First-principles data

Calculations on single Sb atom on freestanding monolayer 1H-MoS2 with one Mo and three adjacent S atoms removed from the upper face (where it lands from above) with r2SCAN+rVV10 yield a Bader charge of Sb of 0.35 e, a Hirshfeld moment of Sb of 0.04 μB, a net spin moment of 1 μB and a shortest Sb-Mo distance of 2.76 Å.
With DFT (r2SCAN), we obtain for Sb on Ta's site at the coherent twin boundary on (112) in Ta (space group Im-3m) (after sliding sideways from the ideal structure) a Bader charge of Sb (on the site nearest the fault plane) of -1.01 e, a distance from Sb to its nearest atom (on the site nearest the fault plane) of 2.888 Å, a Bader charge of Sb (far from the fault) of -1.01 e, a distance from Sb to its nearest atom (far from the fault) of 2.936 Å and a relaxation volume (far from the fault) of 2.6 Å³.
With DFT (r2SCAN), we obtain for Sb_Ga at the (111) CTB in gallium(III) antimonide (space group F-43m) (a rotation twin, charge 0) a Bader charge of Sb (on the site nearest the fault plane) of 0.18 e, a distance from Sb to its nearest atom (on the site nearest the fault plane) of 2.93 Å, a Bader charge of Sb (far from the fault) of 0.18 e, a distance from Sb to its nearest atom (far from the fault) of 2.935 Å and a relaxation volume (far from the fault) of 23.5 Å³.
Calculations on Sb substituting for N at an IDB*-type inversion domain boundary on (10-10) in aluminium nitride (space group P63mc) (charge 0) with DFT (r2SCAN) yield a Bader charge of Sb (on the site nearest the fault plane) of -2.22 e, a distance from Sb to its nearest atom (on the site nearest the fault plane) of 2.331 Å, a Bader charge of Sb (far from the fault) of -2.19 e, a distance from Sb to its nearest atom (far from the fault) of 2.352 Å and a relaxation volume (far from the fault) of 24.3 Å³.
Calculations on one Sb atom on free-standing monolayer h-BN with a four-atom hole (one B and its three neighbours) (where it lands) with r2SCAN+rVV10 yield a Bader charge of Sb of 0.12 e, a Hirshfeld moment of Sb of 0.75 μB, a net spin moment of 1 μB and a shortest Sb-B distance of 2.23 Å.
Calculations on amorphous Ta2N with one Ta atom replaced by Sb (mean over sites) with DFT (r2SCAN) (remark: a learned potential made the glass) yield a Bader charge of Sb of -0.43 e, a Bader volume of Sb of 22.0 Å³, a magnetic moment of Sb of 0.0 μB and a distance from Sb to its nearest atom of 2.56 Å.
Calculations on one antimony atom on an unsupported 1H-phase WS2 monolayer with one sulfur vacancy on the upper side (where it lands from below) with r2SCAN+rVV10 yield a Bader charge of Sb of 0.07 e, a Hirshfeld moment of Sb of 2.72 μB, a net spin moment of 3 μB and a shortest Sb-S distance of 3.63 Å.
With r2SCAN+rVV10, we obtain for one Sb atom on free-standing monolayer 1T-SnS2 with one S vacancy in the upper face (where it lands from above) a Bader charge of Sb of -0.01 e, a Hirshfeld moment of Sb of 0.51 μB, a net spin moment of 1 μB and a shortest Sb-Sn distance of 2.85 Å.
Calculations on one Sb atom on free-standing monolayer 1H-WSe2 with a vacancy of one W and three of its Se neighbours (cut from the upper face) (where it lands from below) with r2SCAN+rVV10 yield a Bader charge of Sb of 0.28 e, a Hirshfeld moment of Sb of 0.09 μB, a net spin moment of 1 μB and a shortest Sb-W distance of 2.74 Å.
Calculations on an extra Sb atom in amorphous TaN (relaxed from the largest voids, mean over sites) with DFT (r2SCAN) (remark: a learned potential made the glass) yield a Bader charge of Sb (at rest) of -0.72 e, a Bader volume of Sb (at rest) of 25.6 Å³, a magnetic moment of Sb (at rest) of 0.0 μB and a distance from Sb to its nearest atom (at rest) of 2.68 Å.
Calculations on Sb on As's site at the coherent twin boundary on (111) in GaAs (space group F-43m) (a rotation twin, charge 0) with r2SCAN (VASP) yield a Bader charge of Sb (on the site nearest the fault plane) of -0.4 e, a shortest Sb-Ga distance (on the site nearest the fault plane) of 2.590 Å, a displacement of Sb off its site (on the site nearest the fault plane) of 0.00 Å, a Bader charge of Sb (far from the fault) of -0.4 e, a shortest Sb-Ga distance (far from the fault) of 2.588 Å and a displacement of Sb off its site (far from the fault) of 0.00 Å.
Calculations on Sb_N in beta-trisilicon tetranitride (charge 0, on the N site with 3 Si at 1.73 to 1.74 Å, atom: Sb with 4 Si at 2.34 to 2.91 Å and 4 N at 2.83 to 2.88 Å, part of the defect) with DFT (r2SCAN) (remark: leaves out electrons in basins with no nucleus) yield a Bader charge of Sb (ground state) of -0.43 e.
With DFT (r2SCAN), we obtain for interstitial Sb in amorphous Si2N2O (charge 0, mean over cells) (remark: a learned potential made the glass) a Bader charge of Sb (at the transition state of migration) of 0.57 e, a net spin moment (at the transition state of migration) of 1 μB, a distance from Sb to its nearest atom (at the transition state of migration) of 2.02 Å and a strain energy of the glass (at the transition state of migration) of 5.30 eV.
Calculations on isolated Sb atom on a suspended pristine 1H-MoTe2 monolayer (where it lands) with r2SCAN+rVV10 yield a Bader charge of Sb of -0.01 e, a Hirshfeld moment of Sb of 0.86 μB, a net spin moment of 1 μB and a shortest Sb-Te distance of 2.70 Å.
Calculations on Sb on Ir's site at the top of the slip by 1/6[11-2] on (111) in Ir (space group Fm-3m) with DFT (r2SCAN) yield a Bader charge of Sb (on the site nearest the fault plane) of 0.99 e, a distance from Sb to its nearest atom (on the site nearest the fault plane) of 2.702 Å, a Bader charge of Sb (far from the fault) of 1.03 e, a distance from Sb to its nearest atom (far from the fault) of 2.75 Å and a relaxation volume (far from the fault) of 5.0 Å³.
With r2SCAN on r2SCAN+rVV10 geometries, we obtain for a Sb atom (bonded to 3 C) of gaseous trimethylantimony (SbMe3) (isolated molecule) a Bader charge of Sb (ground state) of 1.07 e and a Bader charge of Sb (with the core hole, counting its charge) of 1.22 e.